Simulation summary

crystal & symmetry & system & method & result & observed \\
\hline
rhombohedral KHS & R3m, rhombohedral & - & hybrid DFT (HSE06) & lattice constant a 4.987 Å; unit cell dimension c 9.928 Å; density 1.681 g/cm3; average nearest-neighbor distance ⟨dNN⟩ 1.863 Å; minimum interatomic distance 1.344 Å & KHS (R-3m): density 1.68 g/cm³ \\
tetragonal Sr2MgCu3As4 & P-4m2, tetragonal & - & DFT (r2SCAN) & lattice constant a 4.346 Å; unit cell dimension c 10.41 Å & - \\
tetragonal Pt4GaSn & P4/mmm, tetragonal & substitutional Cd on the Ga site (Cd_Ga), 1 out of 4 & DFT (r2SCAN) & lattice constant a 3.935 Å; unit cell dimension c 7.106 Å; mean dopant–neighbour distance over the 8 closest atoms 2.681 Å; relative change in volume per atom 2.136 % & - \\
La4HfAs5 & I4 & Sn substituting for As (next to 2 Hf and 4 La), 1 in 15 & DFT (PBEsol) & lattice constant a 9.423 Å; unit cell dimension c 5.985 Å; mean dopant–neighbour distance over the 6 closest atoms 3.049 Å; relative change in volume per atom 1.146 % & - \\
orthorhombic Mg3V2O8 & Cmce, orthorhombic & substitutional Ti on the Mg site (Ti_Mg) (site 2 of 2), 1 out of 6 & hybrid DFT (HSE06) & lattice constant a 6.051 Å; unit-cell edge length b 11.50 Å; unit cell dimension c 8.250 Å; mean dopant–neighbour distance over the 6 closest atoms 1.979 Å; relative change in volume per atom 0.418 % & - \\
tetragonal ScTiNi2 & P4/mmm, tetragonal & substitutional Pt on the Ni site (Pt_Ni), dopant: Pt, 6.25% & DFT (r2SCAN) & lattice constant a 3.040 Å; unit cell dimension c 6.371 Å; mean dopant–neighbour distance over the 13 closest atoms 2.845 Å; relative change in volume per atom 1.030 % & - \\
NiAs-type AlAs & P6_3/mmc, hexagonal & substitutional N on the As site (N_As), 1 out of 24 & DFT (PBEsol) & lattice constant a 3.709 Å; unit cell dimension c 5.933 Å; mean dopant–neighbour distance over the 6 closest atoms 2.311 Å; relative change in volume per atom -1.459 % & - \\
beta-Ti3Au & Pm-3n & Ir substituting for Au, 1 in 8 & DFT (r2SCAN) & lattice constant a 5.074 Å; mean dopant–neighbour distance over the 12 closest atoms 2.790 Å; relative change in volume per atom -0.590 % & - \\
trigonal ZrI3 & P-31m, trigonal & - & r2SCAN+D3(BJ) & lattice constant a 7.351 Å; unit cell dimension c 6.538 Å & - \\
monoclinic ordered CdS0.6Se0.4 & Cm, monoclinic & substitutional P on the S site (P_S) (site 1 of 2), 1 out of 9 & DFT (r2SCAN) & lattice constant a 7.309 Å; unit-cell edge length b 21.22 Å; unit cell dimension c 4.221 Å; mean dopant–neighbour distance over the 4 closest atoms 2.505 Å; relative change in volume per atom 0.005 % & - \\
stannite-type CuMn2InSe4 & - & substitutional Ag on the Mn site (Ag_Mn), 1 out of 8 & DFT (r2SCAN) & lattice constant a 5.807 Å; unit cell dimension c 11.75 Å; mean dopant–neighbour distance over the 4 closest atoms 2.614 Å; relative change in volume per atom 0.335 % & - \\
BaN3Cl & P21/m & - & hybrid DFT (HSE06) & lattice constant a 5.606 Å; unit-cell edge length b 4.525 Å; unit cell dimension c 7.899 Å; density 3.631 g/cm3; average nearest-neighbor distance ⟨dNN⟩ 1.920 Å; conventional unit cell angle β 101.4 deg & - \\